Computed values

Within PBEsol, LiTaSe3 (space group R3c, rhombohedral) is found to have an elastic Debye temperature of 215.1 K.
Within HSE06, MgTaOs2 (space group P4/mmm, tetragonal) is found to have an elastic Debye temperature of 353.7 K.